DFT results

## SrCaF4 (space group R-3m), In substituting for Ca, under -1.5% of biaxial strain in the (0001) plane ({111} on the underlying cubic axes), 1 in 4
DFT-PBEsol results
cell length a: 3.901 Å
mean distance between the dopant and its 8 nearest neighbours: 2.419 Å
per-atom volume change ΔV/V_0: 1.066 %

## tin monoxide (space group Pmn21), freestanding sheet, 1 layer
r2SCAN+rVV10 results
mean nearest-neighbour distance: 2.120 Å
thickness d from the bottommost to the topmost atom: 2.663 Å
cell length a: 3.338 Å
cell parameter along the b axis: 3.903 Å

## 4H-silver (0001) (space group P63/mmc), 4.7 Å film
DFT (LDA) results
remark: doubtful: it includes the strain energy of another functional's geometry
specific surface energy: 1.18 J/m²
experiment: Ag (Fm-3m): mean surface energy 1.14 J/m²

## zinc-blende GaN (space group F-43m), (110) surface, 4.8 Å film
LAK results
electron affinity: 4.28 eV
experiment: GaN (wurtzite, P63mc): electron affinity 4.1 eV (298 K)

## Al2PtCo (010) (space group Pmc21), 20.6 Å film
DFT-r2SCAN results
work function φ: 4.87 eV

## rutile GeO2 (space group P42/mnm), (001) surface, 4.3 Å film
DFT (LDA) results
specific surface energy: 2.73 J/m²

## Al9Nb3Ti4 (space group P4/mmm), neutral aluminum antisite on the titanium site (site 2 of 3), 32-atom cell
DFT-r2SCAN results
average outward breathing displacement of the defect's nearest neighbours: -0.013 Å
maximum displacement of a host atom from its unrelaxed position: 0.091 Å

## AlScGa2O6 (space group R3)
DFT-PBE results
hole conductivity effective mass (directional harmonic mean): 1.835 m0